compound & symmetry & case & theory & remark & result & experiment \\
\hline
Cd2Mg2S3Se & Pmm2 & - & PET-MAD-S 1.6+D3(BJ) (machine-learned potential) & - & atomic volume 24.4 Å³ per atom & - \\
Pt3Ni3GeSi2 & Pm & - & WC & - & N(E) within ~0.2 eV of E_F 0.244 states/eV per atom & - \\
C1 Cr2 N1 Nb2 & No. 99 & - & PBE & - & N(E) within ~0.2 eV of E_F 0.428 states/eV per atom & - \\
ordered Si0.5Sn0.5 & No. 194 & - & revTPSS & doubtful: it includes the strain energy of another functional's geometry & heat of formation 0.31 eV atom⁻¹ & - \\
Co3 Ga1 Sm3 & No. 63 & - & PBE & - & heat of formation -0.27 eV atom⁻¹ & - \\
15R-SiC & R3m & +0.5% uniaxial strain along [0001] & GFN1-xTB (tight binding) & - & electron effective mass m* 0.55 m₀ & unstrained SiC (15R, R3m): electron mass 1 m_e \\
alpha-MoSi2 & I4/mmm & -0.8% uniaxial strain along [110] & PBEsol & - & N(E) within ~0.2 eV of E_F 0.086 states/eV per atom; strain energy 1.222 meV atom⁻¹; uniaxial stress σ (positive in tension) -3.735 GPa & - \\
Al2 Ca1 O6 Sn1 & No. 155 & at 5 GPa & SCAN & - & calculated smallest valence-to-conduction band gap at the same k-point 1.778 eV & - \\
Ce1 Ga2 O6 Pb1 & No. 155 & -2.25% strain along [0001], no Poisson relaxation & PBE & - & calculated smallest valence-to-conduction band gap at the same k-point 0.461 eV & - \\
half-Heusler TiPdSn & - & - & PBEsol & - & ν (Hill average) 0.326; polycrystalline longitudinal elastic wave velocity v_l 5.091 km/s; isotropic aggregate V_S 2.589 km/s; Debye temperature Θ_D from the average sound velocity 322.6 K & - \\
Al1 Ga5 N6 & No. 156 & uniaxially strained by +0.5% along [11-20] & PBEsol & - & atomic volume 11.2 Å³ per atom & - \\
Cl1 H2 Li1 O1 & No. 63 & (100) biaxial strain, ε = +0.75% & PBE+D3 & - & electron effective mass m* 0.48 m₀ & - \\